{"compound": "Cu2MgSiS4", "space_group": "Pmn21", "method": "DFT-r2SCAN", "remark": "without LO-TO splitting", "highest zone-center phonon frequency [cm⁻¹]": 516}
{"compound": "Ba3AlHO4", "space_group": "Pnma, #62", "method": "DFT-r2SCAN", "remark": "without LO-TO splitting", "highest zone-center phonon frequency [cm⁻¹]": 840}